DFT results

HfO2 with an O vacancy on a threefold site next to Sn (Δμ(O) = −4 eV)
functional: VASP (PBEsol, Makov-Payne)
remark: Fermi level 2 eV below the conduction edge
ΔE_form: 2.77 eV